First-principles data

formula  symmetry  system  method  remark  result
β-brass (CuZn)  #221  no grain boundaries, completely diffuse surface scattering, orientation average  PBEsol + a Boltzmann size-effect model  not checked against measurements; its bulk resistivity comes from a calculation that missed its lab check  ρ_film (5 nm, 295 K) 10.6 μΩ-cm; ρ_film (10 nm, 295 K) 7.54 μΩ-cm; ρ_film (20 nm, 295 K) 5.84 μΩ-cm; ρ_film (50 nm, 295 K) 4.79 μΩ-cm
an isolated pair of neutral Cl and Hg atoms  -  lowest electronic state found  scalar-relativistic r2SCAN  -  energy of the HOMO with the atoms 0.7 Å apart -3.25 eV; energy of the HOMO with the atoms 0.8 Å apart -3.44 eV; energy of the HOMO with the atoms 0.9 Å apart -3.53 eV; energy of the HOMO with the atoms 1 Å apart -3.67 eV; energy of the HOMO with the atoms 1.1 Å apart -3.79 eV; energy of the HOMO with the atoms 1.2 Å apart -3.91 eV